{"compound": "LiH₂OCl", "space_group": "No. 63", "system": "biaxial ε∥ = +1.5%, (100) plane", "method": "PBE+D3", "CBM effective mass [m_e]": 0.48}
{"compound": "SnZrN₂", "space_group": "No. 46", "method": "DFT-PBEsol", "CBM effective mass [m_e]": 0.43}